Computed values

Within hybrid DFT (HSE06), a film with its surfaces parallel to the (101) planes of LaY2Sc2 (about 12 Å thick (on the ordered crystal's own axes), with Hf for the outermost Sc) is found to have a WF of 3.0 eV.

A (100) slab of orthorhombic ZrTa2C in Cmmm (9.6 Å film) was studied in DFT (LDA), where its WF equals 4.2 eV.